Calculated properties

Sr3FeMoO7 (I4mm) by r2SCAN+U => dE_g/dP -17.9 meV/GPa, calculated hydrostatic deformation potential of the gap (dE_g/dlnV) 2.30 eV, calculated volume deformation potential of the minimum direct band gap 2.08 eV, d(log moment)/d(log volume) 0.17, hydrostatic bulk modulus 128 GPa